lanthanum gold silicide LaAu$_2$Si$_2$ in I4/mmm, #139 by r2SCAN meta-GGA -> mean vibrational wavenumber of the La sublattice 109 cm-1, mean vibrational wavenumber of the Au sublattice 69 cm-1, mean vibrational wavenumber of the Si sublattice 266 cm-1
α-stannous sulfide in Pnma, #62 by r2SCAN+rVV10 -> mean vibrational wavenumber of the Sn sublattice 93 cm-1, mean vibrational wavenumber of the S sublattice 202 cm-1
AgBS$_2$ in I$\bar{4}$2d, #122 by r2SCAN meta-GGA -> mean vibrational wavenumber of the Ag sublattice 77 cm-1, mean vibrational wavenumber of the B sublattice 538 cm-1, mean vibrational wavenumber of the S sublattice 297 cm-1
Mn4Si7 in P-4c2 by r2SCAN meta-GGA -> phonon band centre 318 cm-1, Debye temperature θ$_D$ from the average phonon frequency 610 K, widest phononic band gap 0 cm-1, energy of zero-point lattice vibrations 59.2 meV/atom, gravimetric heat capacity at constant volume (298 K) 0.536 J g⁻¹ K⁻¹
Tb$_2$O(SeO$_3$)$_2$ in P4$_2$/ncm, #138 by r2SCAN meta-GGA -> mean vibrational wavenumber of the Tb sublattice 136 cm-1, mean vibrational wavenumber of the Se sublattice 266 cm-1, mean vibrational wavenumber of the O sublattice 432 cm-1
YBO$_2$Te in Cmc2$_1$, #36 by r2SCAN meta-GGA -> mean vibrational wavenumber of the Y sublattice 151 cm-1, mean vibrational wavenumber of the B sublattice 919 cm-1, mean vibrational wavenumber of the O sublattice 532 cm-1, mean vibrational wavenumber of the Te sublattice 97 cm-1
CuGaSe2 in P3m1 by r2SCAN meta-GGA -> phonon band centre 147 cm-1, Debye temperature θ$_D$ from the average phonon frequency 282 K, widest phononic band gap 42 cm-1, energy of zero-point lattice vibrations 27.4 meV/atom, gravimetric heat capacity at constant volume (298 K) 0.326 J g⁻¹ K⁻¹; vs experiment: CuGaSe2 (I-42d): Debye temperature = 262 K (extrapolated to 0 K)
magnesium scandium indium sulfide MgScInS$_4$ in Imma, #74 by r2SCAN meta-GGA -> mean vibrational wavenumber of the Mg sublattice 227 cm-1, mean vibrational wavenumber of the Sc sublattice 207 cm-1, mean vibrational wavenumber of the In sublattice 126 cm-1, mean vibrational wavenumber of the S sublattice 239 cm-1
Sr$_2$(SeO$_4$)F$_2$ in C2/c, #15 by r2SCAN meta-GGA -> mean vibrational wavenumber of the Sr sublattice 136 cm-1, mean vibrational wavenumber of the Se sublattice 340 cm-1, mean vibrational wavenumber of the O sublattice 444 cm-1, mean vibrational wavenumber of the F sublattice 248 cm-1
β-moly disilicide in P6$_2$22, #180 by r2SCAN meta-GGA -> mean vibrational wavenumber of the Mo sublattice 231 cm-1, mean vibrational wavenumber of the Si sublattice 323 cm-1
Ni$_2$InSbO$_6$ in R3, #146 by r2SCAN+U -> mean vibrational wavenumber of the Ni sublattice 228 cm-1, mean vibrational wavenumber of the In sublattice 174 cm-1, mean vibrational wavenumber of the Sb sublattice 238 cm-1, mean vibrational wavenumber of the O sublattice 460 cm-1
2H-niobium(IV) selenide by r2SCAN+rVV10 -> mean vibrational wavenumber of the Nb sublattice 196 cm-1, mean vibrational wavenumber of the Se sublattice 167 cm-1
UFe2Ge2 in I4/mmm by r2SCAN meta-GGA -> mean vibrational wavenumber of the U sublattice 86 cm-1, mean vibrational wavenumber of the Fe sublattice 171 cm-1, mean vibrational wavenumber of the Ge sublattice 184 cm-1
Ga2VO4 in Imma by r2SCAN+U -> phonon band centre 377 cm-1, Debye temperature θ$_D$ from the average phonon frequency 723 K, widest phononic band gap 0 cm-1, energy of zero-point lattice vibrations 70.1 meV/atom, gravimetric heat capacity at constant volume (298 K) 0.514 J g⁻¹ K⁻¹
Pr$_3$UO$_6$Cl$_3$ in P6$_3$/m, #176 by r2SCAN meta-GGA -> mean vibrational wavenumber of the Pr sublattice 121 cm-1, mean vibrational wavenumber of the U sublattice 158 cm-1, mean vibrational wavenumber of the O sublattice 396 cm-1, mean vibrational wavenumber of the Cl sublattice 165 cm-1
RbLiLa2Se4 in Cmcm by r2SCAN+rVV10 -> mean vibrational wavenumber of the Rb sublattice 70 cm-1, mean vibrational wavenumber of the Li sublattice 343 cm-1, mean vibrational wavenumber of the La sublattice 110 cm-1, mean vibrational wavenumber of the Se sublattice 121 cm-1
intermetallic Er$_6$Cu$_{16}$Al$_7$ in Fm$\bar{3}$m, #225 by r2SCAN meta-GGA -> mean vibrational wavenumber of the Er sublattice 103 cm-1, mean vibrational wavenumber of the Cu sublattice 149 cm-1, mean vibrational wavenumber of the Al sublattice 277 cm-1
zirconium tin oxide ZrSnO$_4$ in C2/c, #15 by r2SCAN meta-GGA -> mean vibrational wavenumber of the Zr sublattice 215 cm-1, mean vibrational wavenumber of the Sn sublattice 209 cm-1, mean vibrational wavenumber of the O sublattice 456 cm-1
NdAsO4 in I41/a by r2SCAN meta-GGA -> mean vibrational wavenumber of the Nd sublattice 143 cm-1, mean vibrational wavenumber of the As sublattice 333 cm-1, mean vibrational wavenumber of the O sublattice 463 cm-1
epsilon-dititanium nitride by r2SCAN meta-GGA -> mean vibrational wavenumber of the Ti sublattice 269 cm-1, mean vibrational wavenumber of the N sublattice 543 cm-1
La2Rh3Si5 in Ibam by r2SCAN meta-GGA -> mean vibrational wavenumber of the La sublattice 123 cm-1, mean vibrational wavenumber of the Rh sublattice 148 cm-1, mean vibrational wavenumber of the Si sublattice 274 cm-1
BaAg2SiSe3S in P1 by r2SCAN+rVV10 -> mean vibrational wavenumber of the Ag sublattice 71 cm-1, mean vibrational wavenumber of the Ba sublattice 80 cm-1, mean vibrational wavenumber of the Si sublattice 370 cm-1, mean vibrational wavenumber of the Se sublattice 141 cm-1, mean vibrational wavenumber of the S sublattice 233 cm-1
RhVO4 in Cmcm by r2SCAN meta-GGA -> mean vibrational wavenumber of the Rh sublattice 249 cm-1, mean vibrational wavenumber of the V sublattice 407 cm-1, mean vibrational wavenumber of the O sublattice 473 cm-1
rubidium copper rhodium chloride Rb$_2$CuRhCl$_6$ in Fm$\bar{3}$m, #225 by r2SCAN meta-GGA -> mean vibrational wavenumber of the Rb sublattice 72 cm-1, mean vibrational wavenumber of the Cu sublattice 88 cm-1, mean vibrational wavenumber of the Rh sublattice 176 cm-1, mean vibrational wavenumber of the Cl sublattice 154 cm-1
lithium bismuth rhodium oxide Li$_4$BiRhO$_6$ in C2, #5 by r2SCAN meta-GGA -> mean vibrational wavenumber of the Li sublattice 308 cm-1, mean vibrational wavenumber of the Bi sublattice 149 cm-1, mean vibrational wavenumber of the Rh sublattice 265 cm-1, mean vibrational wavenumber of the O sublattice 404 cm-1
barium magnesium molybdenum oxide Ba$_2$MgMoO$_6$ in Fm$\bar{3}$m, #225 by r2SCAN meta-GGA -> mean vibrational wavenumber of the Ba sublattice 111 cm-1, mean vibrational wavenumber of the Mg sublattice 300 cm-1, mean vibrational wavenumber of the Mo sublattice 273 cm-1, mean vibrational wavenumber of the O sublattice 404 cm-1
intermetallic ZrNi$_2$Al$_5$ in I4/mmm, #139 by r2SCAN meta-GGA -> mean vibrational wavenumber of the Zr sublattice 197 cm-1, mean vibrational wavenumber of the Ni sublattice 179 cm-1, mean vibrational wavenumber of the Al sublattice 281 cm-1
lanthanum nickel oxide La$_2$Ni$_2$O$_5$ in P4$_2$/m, #84 by r2SCAN+U -> mean vibrational wavenumber of the La sublattice 143 cm-1, mean vibrational wavenumber of the Ni sublattice 267 cm-1, mean vibrational wavenumber of the O sublattice 422 cm-1
Hg$_2$Ge$_2$As$_3$P in C2, #5 by r2SCAN+rVV10 -> mean vibrational wavenumber of the Hg sublattice 63 cm-1, mean vibrational wavenumber of the Ge sublattice 184 cm-1, mean vibrational wavenumber of the As sublattice 176 cm-1, mean vibrational wavenumber of the P sublattice 291 cm-1
aluminum chromium sulfide AlCr$_5$S$_8$ in F$\bar{4}$3m, #216 by r2SCAN meta-GGA -> mean vibrational wavenumber of the Al sublattice 305 cm-1, mean vibrational wavenumber of the Cr sublattice 221 cm-1, mean vibrational wavenumber of the S sublattice 269 cm-1
Li$_2$O (dilithium oxide) in P4$_2$/mnm, #136 by r2SCAN meta-GGA -> mean vibrational wavenumber of the Li sublattice 454 cm-1, mean vibrational wavenumber of the O sublattice 378 cm-1
CdGe2O5 in P-1 by r2SCAN meta-GGA -> mean vibrational wavenumber of the Cd sublattice 123 cm-1, mean vibrational wavenumber of the Ge sublattice 291 cm-1, mean vibrational wavenumber of the O sublattice 480 cm-1